When Al on Zr's site next to Ta on Hf's site in HfZrO4 (Pc) (polar orthorhombic phase, Hf and Zr in alternate (001) planes, charge -1, spin 1/2, about C1 symmetry, nucleus: Zr with 7 O at 2.05 to 2.31 Å, 3.43 Å from the atom with the most spin) is calculated with r2SCAN on HSE06 geometries (remark: not checked against measurements), the ⁹¹Zr quadrupole coupling constant CQ is 19.4 MHz.
We ran r2SCAN on HSE06 geometries on niobium on the zirconium site next to a missing oxygen atom (Nb_Zr–v_O) in monoclinic ZrO₂ (P2₁/c, #14) (charge 0, spin 1/2, on the O site with 4 Zr at a mean 2.21 Å, about C1 symmetry, nucleus: Zr with 6 O at 2.07 to 2.22 Å, 3.39 Å from the atom with the most spin) (remark: not checked against measurements) and found that its ⁹¹Zr quadrupole coupling constant CQ is -42.8 MHz.